Computed values

r2SCAN+rVV10 run on parallel-plate capacitor of wurtzite-type Al0.67Sc0.33N(0001) with both Pt(111) plates grounded, 8 cation planes thick, ordered alloy with zigzag chains of the rarer cation, fcc Pt strained to fit the film, abrupt single-domain model, polarized from bottom to top, with one added H atom in the top electrode, one per 55 Å², neutral cell, planes counted from the interface that the polarization points away from (remark: not checked against measurements) finished: avg. cation Bader charge, cation plane no. 7 = 2.23 e, avg. cation Bader charge, cation plane no. 8 = 2.19 e